First-principles data

We ran PBEsol on Cl_N in γ′-tetracobalt nitride (site fraction 1/8) and found that its lattice constant a is 3.691 Å and its change in volume per atom is 1.711 %.

We ran r2SCAN on a neutral Ta vacancy in TaW6Mo [Cmmm] (32-atom cell) and found that its density of states within about 0.4 eV of the Fermi level is 0.450 states/eV per atom.

We ran r2SCAN on VMoNi12Ga2 [I4/mmm] and found that its density of states within about 0.4 eV of the Fermi level is 0.733 states/eV per atom.

When Mn3ReO6 [P21/c] is calculated with r2SCAN+rVV10 (remark: not the ground state; doubtful: it includes the strain energy of another functional's geometry), the energy of formation is -1.89 eV per atom.

When the orthorhombic TaCuRb₂Se₄(010) surface [Fddd, no. 70] (thickness t = 17.3 Å) is calculated with HISS, the electron affinity is 2.76 eV.

We ran r2SCAN on Mo substituting for Au in Au3Cu [Pm-3m] (1 in 24) and found that its lattice constant a is 4.013 Å, its mean distance from the doped site to its 12 nearest neighbours is 2.816 Å and its change in volume per atom is 0.035 %.

We ran DD-RSH-CAM on neutral V_N (site 3 of 4) in monoclinic KCN₄HO₅ [Cc, no. 9] (24-atom supercell) and found that its calculated gap between filled and empty levels is 6.156 eV, its net spin moment of the cell is 1 μB and its largest spin moment on one atom is 0.612 μB.

When the orthorhombic FeLuO₃(100) surface [Pnma, no. 62] (thickness t = 11.0 Å) is calculated with HSE06, the mean distance to the nearest neighbour is 2.002 Å, the distance between the film's outermost nuclei is 9.991 Å and the shortest distance between two atoms is 1.878 Å.